Calculations on the Co_In defect in bixbyite In2O3 (S6-symmetric In site, neutral, 1e20 defects/cm³) with PBEsol (partly with r²SCAN force constants) + T-matrix and Boltzmann transport (remark: the same calculation in r2SCAN missed its lab check) yield a lattice thermal conductivity at 200 K of 20.1 W/(m K), a lattice thermal conductivity at 400 K of 8.83 W/(m K) and a lattice thermal conductivity at 600 K of 5.92 W/(m K).
Calculations on the As_Al defect in AlN (charge -2, As relaxed off the site, no free-carrier scattering, 1e20 defects/cm³, averaged over directions) with PBEsol (partly with r²SCAN force constants) + T-matrix and Boltzmann transport (remark: the same calculation in r2SCAN missed its lab check on dopants that give free carriers; the defect's scattering is probably a little low; from a small supercell, whose images affect the defect strongly) yield a lattice thermal conductivity at 200 K of 107 W/(m K), a lattice thermal conductivity at 400 K of 69.3 W/(m K) and a lattice thermal conductivity at 600 K of 53.7 W/(m K).
With HSE06 (partly with r²SCAN force constants) + T-matrix and Boltzmann transport, we obtain for the Fe_i defect in Ge (charge +1, 3 unpaired electrons, no free-carrier scattering, 1e20 defects/cm³) (remark: the same calculation in r2SCAN missed its lab check on dopants that give free carriers; leaves out scattering by the defect's spin or reorientation; rough, as its electronic state depends on the k-points; rough, as an atom is too loosely held to be harmonic) a lattice thermal conductivity at 200 K of 52.5 W/(m K), a lattice thermal conductivity at 400 K of 30.2 W/(m K) and a lattice thermal conductivity at 600 K of 21.4 W/(m K).
With PBEsol (partly with r²SCAN force constants) + T-matrix and Boltzmann transport, we obtain for the P_C defect in 4H-SiC (No. 186) (4H polytype, quasi-cubic (k) C site, charge +1, no free-carrier scattering, 1e20 defects/cm³, averaged over directions) (remark: the same calculation in r2SCAN missed its lab check on dopants that give free carriers; the defect's scattering is probably a little low) a lattice thermal conductivity at 200 K of 520 W/(m K), a lattice thermal conductivity at 400 K of 190 W/(m K) and a lattice thermal conductivity at 600 K of 120 W/(m K).
With PBEsol (partly with r²SCAN force constants) + T-matrix and Boltzmann transport, we obtain for the Mo_Si defect in Si (neutral, 2 unpaired electrons, 1e20 defects/cm³) (remark: the same calculation in r2SCAN missed its lab check; leaves out scattering by the defect's spin or reorientation; from a small supercell, whose images affect the defect strongly) a lattice thermal conductivity at 200 K of 82.0 W/(m K), a lattice thermal conductivity at 400 K of 45.8 W/(m K) and a lattice thermal conductivity at 600 K of 32.5 W/(m K).
Calculations on the Sn_In defect in InAs (charge +1, no free-carrier scattering, 1e20 defects/cm³) with PBEsol (partly with r²SCAN force constants) + T-matrix and Boltzmann transport (remark: the same calculation in r2SCAN missed its lab check on dopants that give free carriers; the defect's scattering is probably a little low; the host's gap nearly or wholly closes in this functional) yield a lattice thermal conductivity at 200 K of 30.7 W/(m K), a lattice thermal conductivity at 400 K of 13.2 W/(m K) and a lattice thermal conductivity at 600 K of 7.92 W/(m K).
With HSE06 (partly with r²SCAN force constants) + T-matrix and Boltzmann transport, we obtain for the Ge_As defect in GaAs (charge -1, no free-carrier scattering, 1e20 defects/cm³) (remark: the same calculation in r2SCAN missed its lab check on dopants that give free carriers; the defect's scattering is probably a little low; the change in the bonds probably reaches beyond the atoms calculated) a lattice thermal conductivity at 200 K of 67.6 W/(m K), a lattice thermal conductivity at 400 K of 31.3 W/(m K) and a lattice thermal conductivity at 600 K of 19.8 W/(m K).
Calculations on the Er_Si defect in zinc-blende GeSi (ordered model, charge +1, Er relaxed off the site, no free-carrier scattering, 1e20 defects/cm³) with r²SCAN + T-matrix and Boltzmann transport (remark: this method missed its lab check on dopants that give free carriers; rough, as its electronic state depends on the k-points; the real, disordered material conducts heat much less well; sensitive to a small gap between the defect's levels) yield a lattice thermal conductivity at 200 K of 33.5 W/(m K), a lattice thermal conductivity at 400 K of 21.6 W/(m K) and a lattice thermal conductivity at 600 K of 17.4 W/(m K).
Calculations on the Li_i defect in ZnInGaO4 (No. 160) (ordered model, charge +1, no free-carrier scattering, 1e20 defects/cm³, averaged over directions) with r²SCAN + T-matrix and Boltzmann transport (remark: this method missed its lab check on dopants that give free carriers; the defect's scattering is probably a little low; the real, disordered material conducts heat much less well) yield a lattice thermal conductivity at 200 K of 35.7 W/(m K), a lattice thermal conductivity at 400 K of 15.5 W/(m K) and a lattice thermal conductivity at 600 K of 10.1 W/(m K).
Calculations on Y on Ga's site in α-Ga2O3 (R-3c) (neutral, 1e20 defects/cm³, averaged over directions) with PBEsol (partly with r²SCAN force constants) + T-matrix and Boltzmann transport (remark: the same calculation in r2SCAN missed its lab check) yield a lattice thermal conductivity at 200 K of 21.5 W/(m K), a lattice thermal conductivity at 400 K of 9.93 W/(m K) and a lattice thermal conductivity at 600 K of 6.66 W/(m K).
With r²SCAN + T-matrix and Boltzmann transport, we obtain for the H_N defect in beta-Si3N4 (2c (on the threefold axis) N site, charge +2, no free-carrier scattering, 1e20 defects/cm³, averaged over directions) (remark: this method missed its lab check on dopants that give free carriers; the defect's scattering is probably a little low; this method makes the pure crystal's conductivity far too high; rough, as a distortion around the defect is nearly unstable) a lattice thermal conductivity at 200 K of 147 W/(m K), a lattice thermal conductivity at 400 K of 77.2 W/(m K) and a lattice thermal conductivity at 600 K of 53.9 W/(m K).
With r²SCAN + T-matrix and Boltzmann transport, we obtain for Sn on P's site in zinc-blende InP (F-43m) (charge -1, no free-carrier scattering, 1e20 defects/cm³) (remark: this method missed its lab check on dopants that give free carriers; the defect's scattering is probably a little low) a lattice thermal conductivity at 200 K of 35.9 W/(m K), a lattice thermal conductivity at 400 K of 19.7 W/(m K) and a lattice thermal conductivity at 600 K of 13.5 W/(m K).
Calculations on Cd on Ga's site in wurtzite GaN (P63mc) (charge -1, no free-carrier scattering, 1e20 defects/cm³, averaged over directions) with r²SCAN + T-matrix and Boltzmann transport (remark: this method missed its lab check on dopants that give free carriers; the defect's scattering is probably a little low) yield a lattice thermal conductivity at 200 K of 177 W/(m K), a lattice thermal conductivity at 400 K of 95.3 W/(m K) and a lattice thermal conductivity at 600 K of 68.1 W/(m K).
With HSE06 (partly with r²SCAN force constants) + T-matrix and Boltzmann transport, we obtain for a vacancy on O's site in alpha-Al2O3 (R-3c) (neutral, 1e20 defects/cm³, averaged over directions) (remark: the same calculation in r2SCAN missed its lab check; a lower structure may have been missed; this charge state may not be the stable one) a lattice thermal conductivity at 200 K of 60.1 W/(m K), a lattice thermal conductivity at 400 K of 23.8 W/(m K) and a lattice thermal conductivity at 600 K of 15.5 W/(m K).
With r²SCAN + T-matrix and Boltzmann transport, we obtain for H on P's site in zinc-blende AlP (F-43m) (charge +2, H relaxed off the site, no free-carrier scattering, 1e20 defects/cm³) (remark: this method missed its lab check on dopants that give free carriers; the defect's scattering is probably a little low) a lattice thermal conductivity at 200 K of 55.8 W/(m K), a lattice thermal conductivity at 400 K of 33.3 W/(m K) and a lattice thermal conductivity at 600 K of 24.7 W/(m K).
With HSE06 (partly with r²SCAN force constants) + T-matrix and Boltzmann transport, we obtain for the N_i defect in zinc-blende BP (No. 216) (charge +1, no free-carrier scattering, 1e20 defects/cm³) (remark: the same calculation in r2SCAN missed its lab check on dopants that give free carriers; from a small supercell, whose images affect the defect strongly) a lattice thermal conductivity at 200 K of 325 W/(m K), a lattice thermal conductivity at 400 K of 151 W/(m K) and a lattice thermal conductivity at 600 K of 107 W/(m K).
Calculations on Pb on Mg's site in MgO (Fm-3m) (neutral, 1e20 defects/cm³) with HSE06 (partly with r²SCAN force constants) + T-matrix and Boltzmann transport (remark: the same calculation in r2SCAN missed its lab check) yield a lattice thermal conductivity at 200 K of 44.5 W/(m K), a lattice thermal conductivity at 400 K of 27.1 W/(m K) and a lattice thermal conductivity at 600 K of 18.7 W/(m K).
Calculations on the C_B defect in cubic BAs (No. 216) (charge +1, no free-carrier scattering, 1e20 defects/cm³) with PBEsol (partly with r²SCAN force constants) + T-matrix and Boltzmann transport (remark: the same calculation in r2SCAN missed its lab check on dopants that give free carriers) yield a lattice thermal conductivity at 200 K of 907 W/(m K), a lattice thermal conductivity at 400 K of 508 W/(m K) and a lattice thermal conductivity at 600 K of 309 W/(m K).
Calculations on the W_B defect in BN (No. 216) (neutral, 1 unpaired electron, 1e20 defects/cm³) with HSE06 (partly with r²SCAN force constants) + T-matrix and Boltzmann transport (remark: the same calculation in r2SCAN missed its lab check; leaves out scattering by the defect's spin or reorientation; from a small supercell, whose images affect the defect strongly; the force constants are rough) yield a lattice thermal conductivity at 200 K of 278 W/(m K), a lattice thermal conductivity at 400 K of 267 W/(m K) and a lattice thermal conductivity at 600 K of 241 W/(m K).
Calculations on Er on Sn's site in rutile SnO2 (P42/mnm) (charge -1, no free-carrier scattering, 1e20 defects/cm³, averaged over directions) with r²SCAN + T-matrix and Boltzmann transport (remark: this method missed its lab check on dopants that give free carriers; the defect's scattering is probably a little low) yield a lattice thermal conductivity at 200 K of 52.8 W/(m K), a lattice thermal conductivity at 400 K of 26.6 W/(m K) and a lattice thermal conductivity at 600 K of 17.9 W/(m K).
Calculations on the Ga_Ge defect in rutile GeO2 (charge -1, no free-carrier scattering, 1e20 defects/cm³, averaged over directions) with PBEsol (partly with r²SCAN force constants) + T-matrix and Boltzmann transport (remark: the same calculation in r2SCAN missed its lab check on dopants that give free carriers; the defect's scattering is probably a little low) yield a lattice thermal conductivity at 200 K of 74.3 W/(m K), a lattice thermal conductivity at 400 K of 30.4 W/(m K) and a lattice thermal conductivity at 600 K of 19.2 W/(m K).
Calculations on the Zn_i defect in diamond (C) (charge +2, no free-carrier scattering, 1e20 defects/cm³) with HSE06 (partly with r²SCAN force constants) + T-matrix and Boltzmann transport (remark: the same calculation in r2SCAN missed its lab check on dopants that give free carriers; may not be converged in the phonon mesh; from a small supercell, whose images affect the defect strongly) yield a lattice thermal conductivity at 200 K of 522 W/(m K), a lattice thermal conductivity at 400 K of 341 W/(m K) and a lattice thermal conductivity at 600 K of 324 W/(m K).